1. cinnabar (HgS) (space group P3221): r2SCAN+rVV10 shear modulus G 15 GPa, Young's modulus 37 GPa
2. InAl2As3 (indium aluminum arsenide) (space group Cc, no. 9): r2SCAN+rVV10 heat of formation -0.52 eV per atom
3. La6Sc4GaAl4BO24 (space group I-4c2, no. 120): r2SCAN+U ΔSCF, scaled to measurement estimated position of the lowest-energy 4f–5d absorption of trivalent cerium 2.00 eV
4. Cu2FeS3 (copper iron sulfide) (space group Pnma, no. 62): r2SCAN shear modulus G 24 GPa, Young's modulus 64 GPa
5. NaAlSnP2 (sodium aluminum tin phosphide) (space group P3m1, no. 156), (11-20) slab: r2SCAN+rVV10 surface energy per unit area 0.77 J/m^2
6. Ti4ON3 (space group Pm-3m, no. 221): r2SCAN B_0 284 GPa
7. In3GaSb4 (indium gallium antimonide) (space group P-43m, no. 215): the study of doping limits (r2SCAN+rVV10, against HSE06's band edges) n-type Fermi-level limit below E_C -0.60 eV, p-type doping limit above the VBM -0.64 eV
8. BaGe4O9 (space group P321): HSE06 theoretical direct band gap 5.20 eV, theoretical band gap with SOC 5.20 eV
9. Mo17SiS36 (space group P-6m2, no. 187): HSE06+D3 heat of formation -0.89 eV per atom
10. Na5WSbSe2S6 (space group Pm, no. 6): PET-MAD corrected by r2SCAN, by classical dynamics E_a for Na diffusion (2% Na-site vacancies, DFT-corrected MLIP-MD) 0.15 eV, base-10 logarithm of the sodium tracer diffusivity D* (or its upper bound) at 600 K and 2% vacancies on the Na sublattice, by MD using a DFT-corrected machine-learning potential -5.20 cm²/s, log Na-ion conductivity (or upper bound) at 600 K with 2% Na vacancies -0.25 log₁₀ of S/cm
11. CaRuAl intermetallic (space group Imma, no. 74): r2SCAN shear modulus G 47 GPa, Young's modulus 122 GPa
12. Pd5Si2 (space group C2/c): r2SCAN net magnetization 0.00 μB per atom
13. ScNiPd4Pt8 (space group P-1), (2-11) surface: r2SCAN surface energy per unit area 1.64 J/m^2
14. spinel ZnFe2O4 (space group Fd-3m): HSE06 theoretical direct band gap 2.93 eV, ρ 5.32 g/cc, energy above the lowest-energy combination of other phases -4 meV/atom [lab value: smallest direct gap = 2.3 eV (spinel, optical), density = 5.21 g/cm³ (franklinite)]
15. Be4ThN4 (space group P42/mmc), neutral N vacancy: r2SCAN vacancy-induced change in total magnetic moment 0.00 μB
16. Li3CuGaAl3Ge8N16 (space group P1, no. 1): r2SCAN net magnetization 0.00 μB per atom
17. AlAsS (space group Pbam, no. 55), phosphorus replacing sulfur: the study of a defect (r2SCAN+rVV10, against HSE06's band edges) defect formation energy E_f (E_F at midgap, most favorable chemical potentials) 0.36 eV
18. CaNb2C3 (space group C2/m): r2SCAN V/N 12.4 Å^3/atom
19. Nb2WB2 (space group P4/mbm), (110) surface: r2SCAN surface energy per unit area 3.63 J/m^2
20. Mn3CoSi4 (space group R3): r2SCAN net magnetization 0.78 μB per atom
21. CuInTe2 (space group I-42d), (110) surface: r2SCAN+rVV10 surface energy per unit area 0.47 J/m^2
22. KMo3Te3 (potassium molybdenum telluride) (space group P63/m, no. 176): r2SCAN+rVV10 V/N 26.4 Å^3/atom
23. Al2Nb6O11 (aluminum niobium oxide) (space group P-3m1, no. 164): HSEsol V/N 11.4 Å^3/atom
24. IrPtGe2 (space group Pmn21): r2SCAN net magnetization 0.00 μB per atom
25. LaB2C2 (space group P4/mbm, no. 127): PBEsol heat of formation -0.47 eV per atom
26. K2Li4SrGe24P24 (space group P4/m, no. 83): r2SCAN heat of formation -0.21 eV per atom
27. RaCd26S27 (radium cadmium sulfide) (space group Fm-3m, no. 225): r2SCANh net magnetization 0.00 μB per atom
28. Al3VO6 (aluminum vanadium oxide) (space group C2/c, no. 15): r2SCAN+U maximum local moment m_max 1.56 μB, μ_0M_s 0.00 T, energy of the lowest non-ferromagnetic order relative to the ferromagnetic state -1 meV per magnetic atom
29. NaTaN2 (sodium tantalum nitride) (space group R-3m, no. 166), (10-14) slab: r2SCAN surface energy per unit area 0.92 J/m^2
30. MoB2O6 (space group Pmn21): r2SCAN+U+rVV10 B_0 30 GPa
31. Ni7CuSi4 (space group Pm): r2SCAN B_0 210 GPa
32. La2SnBi intermetallic (space group Cmcm, no. 63): r2SCAN+rVV10 heat of formation -1.10 eV per atom